Calculated properties

formula	symmetry	case	expt.	theory	theoretical band gap [eV]
CuZn	R-3m	(11-20) surface, 6.6 Å film	bulk CuZn (Pm-3m): band gap 0 eV (metallic, no gap)	DFT-PBEsol	0.00